Simulation summary

| Compound | Case | Method | Remark | Result |
|---|---|---|---|---|
| the aqueous equilibrium C2H4N3⁺ ⇌ C2H3N3 + H⁺ | ligand, in any protonation state: 1,2,3-triazole | ωB97M-V/C-PCM//B3LYP-D4 with no outer waters and a literature proton hydration energy | the same calculation in ωB97M-V/SMD missed its lab check | pKa at 25 °C -3.8 |
| the aqueous equilibrium [HfF3(OH)(H2O)2] ⇌ [HfF3(OH)2(H2O)]⁻ + H⁺ | - | r²SCAN-D4/SMD//B3LYP-D4 with no outer waters and a literature proton hydration energy | the same calculation in ωB97M-V/SMD missed its lab check; the method's mean absolute error on like measurements is 4.0 log units | pKa at 25 °C 5.6 |
| the aqueous equilibrium [Mn(OH)(H2O)5]²⁺ ⇌ [Mn(OH)2(H2O)4]⁺ + H⁺ | - | ωB97M-V/SMD//B3LYP-D4 with 12 explicit outer waters | this method missed its lab check; the method's mean absolute error on like measurements is 1.6 log units; a structure keeps a stray imaginary mode | pKa at 25 °C 2.8; standard Gibbs energy of reaction at 25 °C 15.9 kJ/mol |
| aqueous H⁺ dissociation ([WO(O2)(OH)2(H2O)2] = [WO2(O2)(OH)]⁻ + 2 H2O + H⁺) | ligand, in any protonation state: peroxide | r²SCAN-D4/SMD//B3LYP-D4 with no outer waters and a literature proton hydration energy | the same calculation in ωB97M-V/SMD missed its lab check; the method's mean absolute error on like measurements is 4.0 log units | pKa at 25 °C -0.4 |
| equilibrium [WOF5]⁻(aq) + H2O ⇌ [WOF5(OH)]²⁻(aq) + H⁺(aq) | - | ωB97M-V/C-PCM//B3LYP-D4 with no outer waters and a literature proton hydration energy | the same calculation in ωB97M-V/SMD missed its lab check | pKa at 25 °C 12.2 |
| C5H11NO2S(aq) ⇌ H⁺(aq) + C5H10NO2S⁻(aq) | ligand, in any protonation state: L-methioninate | LC-ωPBE-D3(BJ)/SMD//B3LYP-D4 with no outer waters and a literature proton hydration energy | the same calculation in ωB97M-V/SMD missed its lab check; the method's mean absolute error on like measurements is 3.8 log units | pKa at 25 °C 12.6 |
| dissociation of [Ag(C3H4N2)(H2O)2]⁺ into [Ag(C3H4N2)(OH)], H2O and H⁺ in water | ligand, in any protonation state: imidazole | PBE0-D3(BJ)/SMD//B3LYP-D4 with 12 explicit outer waters | the same calculation in ωB97M-V/SMD missed its lab check; the method's mean absolute error on like measurements is 2.2 log units | pKa at 25 °C 8.9 |
| the aqueous equilibrium [Zn(NH3)2(H2O)4]²⁺ ⇌ [Zn(NH3)2(OH)(H2O)2]⁺ + H2O + H⁺ | - | ωB97M-V/SMD//B3LYP-D4 with no outer waters and a literature proton hydration energy | this method missed its lab check; the method's mean absolute error on like measurements is 4.1 log units | pKa at 25 °C 5.5; standard Gibbs energy of reaction at 25 °C 31.6 kJ/mol |